compound, case, method, remark, result
bare Mo(110) surface, "band of the S-C stretch of CH2 bonded to C and S (one mode per cell) at the reacting site after the step EtSH → SEt* + H* (EtSH dissociates at a bond to H), slab model with a cell area of 1.1 nm²", r2SCAN+rVV10, not checked against measurements; the product may have lower forms, out-of-plane IR intensity per cell 0.4 km/mol
amorphous InGaZnO4 surface with 6.9 OH groups per nm², "band of the rock of CH3 bonded to Ga (2 modes per cell) at the reacting site after the step O-GaMe2* + H2O → O-GaMe(OH)* + CH4 (earlier: GaMe3 binds at O-H and loses Me as CH4), slab model with a cell area of 1.2 nm²", PBEsol, "not checked against measurements; one small patch, and a learned potential made the glass; the product may have lower forms; rough, from few k-points", IR band intensity per simulation cell (sum over both field directions parallel to the surface) 63 km/mol